DFT results

r2SCAN+rVV10 with HSE06 band edges run on Rb2P3(111)/InN(11-20) heterointerface finished: VBO (Rb2P3 − InN) = 1.19 eV, CBO (Rb2P3 − InN) = 1.86 eV
r2SCAN+rVV10 with HSE06 band edges run on Ca2Pt3O8(0001)/MgPSe3(0001) heterointerface finished: VBO (Ca2Pt3O8 − MgPSe3) = 1.26 eV, CBO (Ca2Pt3O8 − MgPSe3) = 1.22 eV